{"formula": "TS2 structure on the Si–O cleavage pathway of Si(OH)2F-OSi(OH)3 (a molecular model of SiO2) reacting with HF in water", "case": "6 further explicit waters, etchant at 1 mol/L, associative path; at this point: H transfer", "xc": "ωB97M-V/SMD//B3LYP-D4", "Si-O Wiberg bond order (bond to the leaving group)": 0.40, "intrinsic atomic orbital charge on the central Si [e]": 1.98, "intrinsic atomic orbital charge on the leaving O [e]": -0.91}
{"formula": "second intermediate formed when the Si–O bond of the SiO2 cluster model Si(OSiH3)(OH)2–OSiH3 is cleaved by acid hydrolysis with H3O⁺ in water", "case": "4 further explicit waters, etchant at 1 mol/L, associative path; at this point: adduct", "xc": "ωB97M-V/SMD//B3LYP-D4", "Si-O Wiberg bond order (bond to the leaving group)": 0.68, "intrinsic atomic orbital charge on the central Si [e]": 1.88, "intrinsic atomic orbital charge on the leaving O [e]": -1.02}